Simulation summary

Formula	Symmetry	Functional	Electron complexity factor (HSE06)	Smallest principal electron effective mass (HSE06) [mₑ]	Effective mass m* of electrons along the axis of largest mass from the HSE06 hybrid functional [mₑ]	Assured electron Fermi-surface complexity factor N<sub>v</sub>*K* at the HSE06 level	Assured conduction-band density of states effective mass at the HSE06 level [mₑ]
ordered Mg<sub>0.8</sub>Zn<sub>0.2</sub>O	I4/m, no. 87	hybrid DFT (HSE06)	1	0.35	0.36	1	0.35